DFT results

MGGAC run on Cs3KPt2H4 (space group P-4m2) finished: electron effective mass m* = 0.80 m₀
GW (G0W0@PBEsol) run on YLiSSe (space group Cmm2) finished: calculated min. direct gap = 3.176 eV